First-principles data

TlBiSeTe (R3m) was studied in optB88-vdW (remark: doubtful: the gap is so narrow that the bands may be inverted), where its effective mass of electrons equals 0.10 m₀. ordered Hf0.5Zr0.5O2 (Pc, #7) was studied in MACE-MPA-0 (machine-learned potential), where its enthalpy of formation equals -3.61 eV per atom. A neutral vacant Te site (next to 3 Sb) in Hg2Sb2Te5 (P-3m1, #164) (36-atom simulation cell, with respect to the elemental phases) was studied in LDA (remark: doubtful: it includes the strain energy of another functional's geometry), where its defect formation energy equals 1.33 eV. Within MACE-MPA-0 (machine-learned potential), Ga substituting for Ge (site 1 of 2) in HfGe2SiO8 (Pmmm) (1 in 6) is found to have a substitution energy E_sub of 0.40 eV.